Computed values

Within r²SCAN+rVV10, Ba2HgS3 in #62 is found to have a mean phonon frequency (Ba) of 87 cm-1, a mean phonon frequency (Hg) of 67 cm-1 and a mean phonon frequency (S) of 197 cm-1.